First-principles data

EV93 predicts that a (100) slab of barium copper phosphide (BaCu2P2) in P4/nmm, no. 129 (8.5 Å thick) has a density of states within about 0.2 eV of the Fermi energy of 0.442 states/eV per atom.